A 2D form of W2MoS4Te2 (Cm) (2 monolayers) was studied in r²SCAN+D3(BJ) (remark: doubtful), where its CBM depth below vacuum equals 3.34 eV.
NbCo4Al5 (P4/mmm) was studied in HSE06 (remark: doubtful: it includes the strain energy of another functional's geometry), where its formation energy equals -0.43 eV/atom.
A (010) slab of AgAl3 (Pmmn) (t_film = 8.0 Å) was studied in mTASK, where its electron work function equals 4.17 eV.
Within PBEsol, the Pt_Rh defect (site 2 of 3) in La2Rh4AgAs3 (C222) (1 out of 12) is found to have a near-Fermi-level density of states (DOS, window half-width ≈ 0.4 eV) of 0.585 states/eV per atom.
AgCuNiSn (R-3m) was studied in PBEsol, where its stiffness matrix element C33 equals 230.2 GPa, its stiffness matrix element C44 equals 27.54 GPa, its ν_H equals 0.406, its polycrystalline P-wave velocity equals 4.223 km/s, its isotropic aggregate V_S equals 1.678 km/s and its Debye temperature Θ_D from the average sound velocity equals 231.3 K.
Within EAM (force field), Co2Ag2Cu (R3m) is found to have a lowest zone-center optical phonon frequency (negative if imaginary) of 53.09 cm-1.
Within vdW-DF-cx, a (100) slab of HfWO4 (P4/nmm) (t_film = 5.3 Å) (remark: doubtful: the cells may differ in a second way, such as a distortion that only some of them made, so their differences needn't come from the stated change) is found to have an electron work function of 3.28 eV.
AgZnGaS3 (P1) was studied in LDA, where its calculated E_gap equals 0.74 eV.
Within PBEsol, Fe3Co2PtNi6 (P3m1) is found to have a formation energy of 0.04 eV/atom.
Within r²SCAN, Zr2Nb2CN3 (R3m) is found to have a near-Fermi-level density of states (DOS, window half-width ≈ 0.2 eV) of 0.316 states/eV per atom.
Nb3W3Ga2 (R32) was studied in PBEsol, where its formation energy equals -0.09 eV/atom.
A (0001) slab of Mg2Ga (P63/mmc) (t_film = 14.4 Å) was studied in MS2, where its electron work function equals 3.73 eV.